First-principles data

Within HSE06, MgZnGe2As4 (Pc) is found to have a mean bond length at the Zn site for 4-fold coordination of 2.493 Å and a mean bond length at the Mg site for 4-fold coordination of 2.601 Å.